| Compound | Space group | Functional | Result |
|---|---|---|---|
| ordered Ba₀.₅Sr₀.₅Sn | Amm2 | r²SCAN | atomic volume 37.5 Å^3/atom |
| Rb₃TlCl₆ | P2₁/c | r2SCAN+rVV10 shifted to the HSE06 gap | refractive index for 589 nm light polarised parallel to the b-axis 1.77; RI at 589 nm (close to the ab-plane normal) 1.77; refractive index at 589 nm for light polarized at 7° to a 1.79 |